Calculations on NbRh7 (space group No. 225) with DFT-PBEsol yield a bulk resistivity at room temperature of 10.3 micro-ohm cm. With DFT-PBEsol, we obtain for BaPtSb2 (space group No. 10) a bulk resistivity at room temperature of 37.1 micro-ohm cm. With DFT-r2SCAN, we obtain for CaCu2Al (space group No. 166) a bulk resistivity at room temperature of 6.6 micro-ohm cm. With DFT-PBEsol, we obtain for Ti3WCN (space group No. 44) a bulk resistivity at room temperature of 34.2 micro-ohm cm. Calculations on CuNiGaAl (space group No. 99) (cell parameters taken from PdNiGaAl) with DFT-r2SCAN yield a bulk resistivity at room temperature of 9.9 micro-ohm cm. Calculations on dihafnium sulfide (Hf2S) (space group No. 164) with DFT-PBEsol yield a bulk resistivity at room temperature of 22.4 micro-ohm cm. Calculations on Ir3NiSi2 (space group P-4m2) with DFT-PBEsol yield a bulk resistivity at room temperature of 8.3 micro-ohm cm. Calculations on Ti3AuZn2 (space group No. 99) with DFT-PBEsol yield a bulk resistivity at room temperature of 64.0 micro-ohm cm.